DFT results

compound; case; method; remark; longitudinal in-plane stress along the cell's 4.91 Å side in an equally strained bulk crystal (tension taken as positive) [GPa]; bulk stress σyy at the same strain (y in-plane and perpendicular to the 4.91 Å cell edge, tension positive) [GPa]; magnitude of the in-plane shear stress along the 4.91 Å cell edge in the bulk crystal at the same strain [GPa]
a free-standing (110) film of 8 cation layers cut from polar orthorhombic (Pca21) Hf0.5Zr0.5O2; polar axis c, Hf and Zr in alternate planes, at -3% biaxial strain, bare; r2SCAN+rVV10; not checked against measurements; -12.99; -15.57; 0.02